First-principles data

formula  case  functional  remark  result
non-crystalline SiO2 with 4.1 surface OH groups per square nanometer  reaction O-H* + Ta(NtBu)(NMe2)3 → O-Ta(NtBu)(NMe2)2* + HNMe2 (Ta(NtBu)(NMe2)3 = (tert-butylimido)tris(dimethylamido)tantalum) at a full inhibitor layer of (dimethylamino)trimethylsilane (bound by SiMe3(NMe2) + H* → SiC3H9* + C2H7N; 2.8 per nm²), 1.45 nm² cell  ωB97M-V//r²SCAN+rVV10  not checked against measurements; one patch of a glass that a learned potential made; the slab has a lower form  reaction energy from the separated reactants to the adsorbed products 0.08 eV; overall reaction energy, separated reactants to separated products 0.48 eV
bare W(110)  tris(dimethylamino)silane adsorbed on a full inhibitor layer of aniline (bound by aniline → C6H6N* + ½ H2; 2.7 per nm²), 1.48 nm² cell  transition-state theory on optB88-vdW//r²SCAN+rVV10  not checked against measurements; with estimated vibrations  Arrhenius activation energy Ea,des for desorption of the intact molecule, T = 250 °C 0.88 eV; log10 of the molecular desorption rate constant in s⁻¹ at 150 °C 7.8; log10 of the molecular desorption rate constant in s⁻¹ at 250 °C 9.9; log10 of the molecular desorption rate constant in s⁻¹ at 350 °C 11.2
OH/H2O-terminated GaN(0001), with OH on 3/4 and H2O on 1/4 of the topmost Ga atoms  MoO2Cl2 adsorbed, 1.05 nm² cell  transition-state theory on rev-vdW-DF2//r²SCAN+rVV10  not checked against measurements; includes a rearrangement of the surface; the polar slab has an unscreened field; the slab has a lower form  Arrhenius activation energy Ea,des for desorption of the intact molecule, T = 250 °C 1.09 eV; log10 of the molecular desorption rate constant in s⁻¹ at 150 °C 6.7; log10 of the molecular desorption rate constant in s⁻¹ at 250 °C 9.2; log10 of the molecular desorption rate constant in s⁻¹ at 350 °C 10.8; log10 of the molecular desorption rate constant in s⁻¹ at 450 °C 12.0
non-crystalline HfO2 with 6.7 surface OH groups per square nanometer  reaction [C4H9S]* + ZrCp(NMe2)3 → NMe2* + [C4H9S]Zr(C5H5)(NMe2)2 (ZrCp(NMe2)3 = (cyclopentadienyl)tris(dimethylamido)zirconium) at a full inhibitor layer of butanethiol (bound by BuSH + OH* → C4H9S* + H2O; 3.3 per nm²), less one molecule per cell,, 1.19 nm² cell, gas at 10 Pa  transition-state theory on r²SCAN+rVV10  not checked against measurements; in the adsorbed product the ligand only bridges to the surface; no saddle was found; one patch of a glass that a learned potential made; the products lie above the transition state; with estimated vibrations  log10 of the site-normalized net reaction rate in s⁻¹ at 150 °C, with competing channels neglected -10.7; log10 of the site-normalized net reaction rate in s⁻¹ at 250 °C, with competing channels neglected -8.1; log10 of the site-normalized net reaction rate in s⁻¹ at 350 °C, with competing channels neglected -6.3